Mg3Y3Ir2Au (P-62m), (10-10) surface, 6.4 Å film by optB88-vdW (remark: doubtful: it includes the strain energy of another functional's geometry) → specific surface energy 1.34 J/m²
RhCuSe4 (P2/m), (100) surface, 19.2 Å film by DFT (r2SCAN) → specific surface energy 0.47 J/m²